Compound & Space group & System & Theory & Ionization potential (IP) [eV] \\
\hline
(111)-oriented F6 Pd1 Rb2 surface & No. 225 & 4.9 Å thick layer & sX-LDA & 9.73 \\
Pb4SnS5 & I4/m & (100) surface, 4.6 Å film & PBEsol & 4.34 \\
(010)-oriented B1 In1 N1 P1 surface & No. 8 & 7.5 Å thick layer & r2SCAN & 4.82 \\
Pb2SeTe & Pmn21 & (100) surface, 11.4 Å film & HSE06 & 4.89 \\
(110)-oriented Mg2 Mn1 S6 Sc2 surface & No. 12 & 15.7 Å thick layer & HSE06 & 5.98 \\
Ca1 I6 Sr2 & - & isolated sheet & PBEsol & 6.80 \\
KBiTe2 & R-3m & (11-20) surface, 9.0 Å film & r2SCAN+D4 & 4.71 \\
Cs2ThI6 & P-3m1 & (0001) surface, 6.8 Å film & PBEsol & 5.95 \\
(010)-oriented Ga1 Sb1 Sr1 surface & No. 62 & 9.7 Å thick layer & PBEsol & 3.66 \\
PbSnO3 & C2/m & (100) surface, 18.8 Å film & HSE06 & 7.16 \\
(001)-oriented Lu2 O5 Ti1 surface & No. 63 & 5.1 Å thick layer & HSE06 & 5.17 \\
(11-20)-oriented Fe3 Sb2 Ti2 surface & No. 160 & 10.4 Å thick layer & r2SCAN & 4.16 \\